r2SCAN+rVV10 predicts that the (101) surface of IrNiSn4 (P4/mmm) (10.9 Å film) has a γ_surf of 0.92 J m⁻².